Simulation summary

According to ωB97M-V//ωB97X-D3(BJ), gaseous GaH3(CO) (name: carbonyltrihydridogallium) has an energy change of the cation on relaxation from the neutral geometry of -0.95 eV.
At the ωB97M-V//ωB97X-D3(BJ) level, gaseous Si(NMe2)3(OEt) (name: tris(dimethylamino)(ethoxy)silane) shows an energy change of the cation on relaxation from the neutral geometry of -0.60 eV.
According to ωB97M-V//ωB97X-D3(BJ), gaseous TiCl3(acac) (name: (acetylacetonato)trichlorotitanium) has an energy change of the cation on relaxation from the neutral geometry of -0.56 eV and an anion energy change on optimisation from the neutral molecule's geometry of -0.53 eV.
At the ωB97M-V//ωB97X-D3(BJ) level, gaseous ZrI3 (name: zirconium triiodide) shows an energy change of the cation on relaxation from the neutral geometry of -0.10 eV.
At the ωB97M-V//ωB97X-D3(BJ) level, gaseous SnOF2 (name: difluorooxotin) shows an energy change of the cation on relaxation from the neutral geometry of -0.39 eV and an anion energy change on optimisation from the neutral molecule's geometry of -1.30 eV.
According to ωB97M-V//ωB97X-D3(BJ), gaseous HfMe(OMe) (name: methoxo(methyl)hafnium) has an energy change of the cation on relaxation from the neutral geometry of -0.36 eV and an anion energy change on optimisation from the neutral molecule's geometry of -0.09 eV.
According to ωB97M-V//ωB97X-D3(BJ), gaseous TaBr4 (name: tantalum tetrabromide) has an energy change of the cation on relaxation from the neutral geometry of -0.32 eV and an anion energy change on optimisation from the neutral molecule's geometry of -0.28 eV.
At the ωB97M-V//ωB97X-D3(BJ) level, gaseous GaH(NEtMe) (name: (ethylmethylamido)hydridogallium) shows an energy change of the cation on relaxation from the neutral geometry of -1.34 eV and an anion energy change on optimisation from the neutral molecule's geometry of -0.54 eV.
According to ωB97M-V//ωB97X-D3(BJ), gaseous InCl3(PH3) (name: trichloro(phosphine)indium) (remark: DFT may falsely share the charge between the ion's pieces) has an energy of the optimised cation (weakly bound fragments) relative to the cation at the neutral geometry of -1.36 eV.
At the ωB97M-V//ωB97X-D3(BJ) level, gaseous Nb(NtBu)F3 (name: (tert-butylimido)trifluoroniobium) shows an energy change of the cation on relaxation from the neutral geometry of -0.60 eV.
At the ωB97M-V//ωB97X-D3(BJ) level, gaseous Co(NH2)(chd) (name: amido(1,3-cyclohexadiene)cobalt) (remark: a ground state's spin is unsure; spin-contaminated) shows an energy change of the cation on relaxation from the neutral geometry of -0.65 eV and an anion energy change on optimisation from the neutral molecule's geometry of -0.18 eV.
According to ωB97M-V//ωB97X-D3(BJ), gaseous Hf(tBu)Cl3 (name: (tert-butyl)trichlorohafnium) has an energy change of the cation on relaxation from the neutral geometry of -0.77 eV and an anion energy change on optimisation from the neutral molecule's geometry of -0.58 eV.
According to ωB97M-V//ωB97X-D3(BJ), gaseous MoCp2(NH2)2 (name: diamidobis(cyclopentadienyl)molybdenum) has a change in cation energy upon geometry optimization from the neutral structure (cation rearranges) of -0.50 eV.
At the ωB97M-V//ωB97X-D3(BJ) level, gaseous MoO2Cl(OtBu) (name: (tert-butoxo)chlorodioxomolybdenum) shows an energy change of the cation on relaxation from the neutral geometry of -0.84 eV and an anion energy change on optimisation from the neutral molecule's geometry of -0.92 eV.
At the ωB97M-V//ωB97X-D3(BJ) level, gaseous InF(NH2) (name: amidofluoroindium) shows an energy change of the cation on relaxation from the neutral geometry of -1.12 eV and an anion energy change on optimisation from the neutral molecule's geometry of -0.37 eV.
According to ωB97M-V//ωB97X-D3(BJ), gaseous CH2=CF (name: 1-fluorovinyl radical) (remark: spin-contaminated) has an energy change of the cation on relaxation from the neutral geometry of -1.71 eV.
At the ωB97M-V//ωB97X-D3(BJ) level, gaseous OMCTS (name: octamethylcyclotetrasiloxane) shows an energy change of the cation on relaxation from the neutral geometry of -0.86 eV.
At the ωB97M-V//ωB97X-D3(BJ) level, gaseous Ga(CF3)3 (name: tris(trifluoromethyl)gallium) shows an energy change of the cation on relaxation from the neutral geometry of -1.36 eV and an anion energy change on optimisation from the neutral molecule's geometry of -0.86 eV.
At the ωB97M-V//ωB97X-D3(BJ) level, gaseous WOCl4(AsH3) (name: (arsine)tetrachlorooxotungsten) (remark: DFT may falsely share the charge between the ion's pieces) shows an energy of the optimised cation (weakly bound fragments) relative to the cation at the neutral geometry of -1.14 eV.
According to ωB97M-V//ωB97X-D3(BJ), gaseous CuH(vtms) (name: hydrido(vinyltrimethylsilane)copper) has a change in cation energy upon geometry optimization from the neutral structure (cation rearranges) of -0.89 eV.
At the ωB97M-V//ωB97X-D3(BJ) level, gaseous HfCl3(NCO) (name: trichloro(isocyanato)hafnium) shows an energy change of the cation on relaxation from the neutral geometry of -0.40 eV and an anion energy change on optimisation from the neutral molecule's geometry of -0.65 eV.
According to ωB97M-V//ωB97X-D3(BJ), gaseous SnCp(OH) (name: (cyclopentadienyl)(hydroxo)tin) has an energy change of the cation on relaxation from the neutral geometry of -0.51 eV and an anion relaxation energy, E(rearranged minimum) − E(neutral geometry) of -0.44 eV.
According to ωB97M-V//ωB97X-D3(BJ), gaseous SiF3(hfac) (name: trifluoro(hexafluoroacetylacetonato)silane) has a change in cation energy upon geometry optimization from the neutral structure (cation rearranges) of -0.60 eV and an anion energy change on optimisation from the neutral molecule's geometry of -1.16 eV.
At the ωB97M-V//ωB97X-D3(BJ) level, gaseous PF2 (name: phosphorus difluoride) shows an energy change of the cation on relaxation from the neutral geometry of -0.28 eV and an anion energy change on optimisation from the neutral molecule's geometry of -0.22 eV.
At the ωB97M-V//ωB97X-D3(BJ) level, gaseous ScH2(OH) (name: dihydrido(hydroxo)scandium) shows a change in cation energy upon geometry optimization from the neutral structure (cation rearranges) of -2.66 eV and an anion energy change on optimisation from the neutral molecule's geometry of -0.17 eV.
At the ωB97M-V//ωB97X-D3(BJ) level, gaseous BiF3 (name: bismuth trifluoride) shows an energy change of the cation on relaxation from the neutral geometry of -0.19 eV and an anion energy change on optimisation from the neutral molecule's geometry of -1.24 eV.
At the ωB97M-V//ωB97X-D3(BJ) level, gaseous BF2Br (name: bromodifluoroborane) shows an energy change of the cation on relaxation from the neutral geometry of -0.31 eV.
According to ωB97M-V//ωB97X-D3(BJ), gaseous Ti(SiH3)(OMe)3 (name: trimethoxo(silyl)titanium) has a change in cation energy upon geometry optimization from the neutral structure (cation rearranges) of -2.53 eV.
At the ωB97M-V//ωB97X-D3(BJ) level, gaseous Bi(SiH3)2 (name: bis(silyl)bismuth) shows an energy change of the cation on relaxation from the neutral geometry of -0.20 eV and an anion energy change on optimisation from the neutral molecule's geometry of -0.13 eV.
At the ωB97M-V//ωB97X-D3(BJ) level, gaseous Rh(thd) (name: (2,2,6,6-tetramethyl-3,5-heptanedionato)rhodium) (remark: a ground state's spin is unsure; spin-contaminated) shows an energy change of the cation on relaxation from the neutral geometry of -0.15 eV and an anion energy change on optimisation from the neutral molecule's geometry of -0.20 eV.
At the ωB97M-V//ωB97X-D3(BJ) level, gaseous Se(OH)(OMe) (name: hydroxo(methoxo)selenium) shows an energy change of the cation on relaxation from the neutral geometry of -0.45 eV.
At the ωB97M-V//ωB97X-D3(BJ) level, gaseous Ir(OH)2 (name: dihydroxoiridium) (remark: a ground state's spin is unsure; spin-contaminated) shows an energy change of the cation on relaxation from the neutral geometry of -0.44 eV and an anion energy change on optimisation from the neutral molecule's geometry of -0.37 eV.